GaN, Ga-site Mn paired with interstitial N, charge +1, spin 2, about Cs symmetry, nucleus: Ga with 4 N at 1.93 to 1.96 Å, 3.22 Å from the atom with the most spin, mean of 2 alike / DD-PBE0 on HSE06 geometries (remark: a state with opposed spins is lower; not HSE06's ground state; the isotropic part lacks core polarization) / gallium-69 contact hyperfine constant: 16.9 MHz / b(⁶⁹Ga) (axial hf term, A∥ = a + 2b): 1.18 MHz